Simulation summary

TlSr2SbO6 (R-3) by r²SCAN, averaged at 300 K -> avg. mh* 2.37 mₑ
Sr(SCN)2 (C2/m) by HSE06, on the structure from r²SCAN, of the electrons alone, at long wavelengths -> birefringence Δn calculated with HSE06 0.480, index of refraction calculated with HSE06 1.768